Computed values

1. AgCa$_{4}$CdLi$_{2}$ (space group R$\bar{3}$m, #166): PET-MAD-S 1.6 (machine-learned potential) elastic constant C44 15.20 GPa
2. ordered Ga$_{0.5}$Al$_{0.5}$P (space group P$\bar{4}$m2, #115), -0.75% uniaxial strain along [001]: PBEsol volume 20.2 Å³ per atom
3. CuP2SbSe6 (space group P-31c), -0.8% biaxial strain in the (11-20) plane: PBE0 calculated smallest direct gap 2.102 eV
4. Ge$_{8}$Lu$_{4}$Pd (space group Pmm2, #25), at 5 GPa: PBEsol lattice constant a 3.838 Å, lattice constant b 3.906 Å, lattice constant c 15.70 Å, density 9.790 g/cm³, mean distance to the nearest neighbour 2.634 Å
5. AgIn$_{2}$Sr (space group P4/mmm, #123): PBE+D4 (remark: doubtful: it includes the strain energy of another functional's geometry) energy of formation -0.21 eV per atom
6. ordered ZnTa$_{0.5}$Nb$_{1.5}$Ge$_{2}$Sb (space group I4mm, #107): SevenNet-l3i5 (machine-learned potential) elastic constant C44 38.33 GPa, Poisson's ratio (Hill average) 0.345, longitudinal speed of sound in a polycrystal 4.844 km/s, transverse speed of sound in a polycrystal 2.357 km/s, elastic Debye temperature 298.2 K
7. AlAs$_{3}$P$_{2}$Sb$_{4}$ (space group I$\bar{4}$m2, #119): PBEsol density 4.854 g/cm³, mean distance to the nearest neighbour 2.611 Å, lattice constant a 3.899 Å, lattice constant c 36.05 Å, mean distance from the Sb site to its 4 nearest neighbours 2.714 Å
8. hexagonal tungsten mononitride (space group P$\bar{6}$m2, #187), +0.8% biaxial strain in the (0001) plane: PBEsol lowest optical phonon at the zone centre (negative if imaginary) 471.6 cm⁻¹